{"formula": "amorphous InGaZnO4 (cooled at 3 K/ps)", "case": "Ga atom (bonded to 4 O; 3.55 Å from the defect) at an O vacancy holding one H (charge +1; as H on metal; the missing O was bonded to 3 In and 1 Zn; nearest metals Zn at 2.0 Å, In at 2.0 Å, In at 2.7 Å, In at 3.1 Å and Ga at 3.3 Å)", "xc": "HSE06 on r2SCAN geometries", "remark": "such values missed their lab check; a learned potential made the glass", "quadrupole coupling C_Q of ⁷¹Ga [MHz]": -11.6}